{"compound": "N on O's site in amorphous InGaZnO4 of low density (4.75 g/cm³)", "system": "at an O site originally bonded to Ga at 1.82 Å, In at 2.06 Å, In at 2.11 Å", "method": "HSE", "remark": "a learned potential made the glass; not checked against measurements, and a related check on crystals missed; one site in one model", "O vacancy filling energy relative to ½N2 (q = 0 empty, q = -1 filled, EF at the CBM, negative if exothermic) [eV]": 1.08, "O vacancy filling energy relative to ½N2 (q = +2 empty, q = -1 filled, EF at the CBM, negative if exothermic) [eV]": 0.53}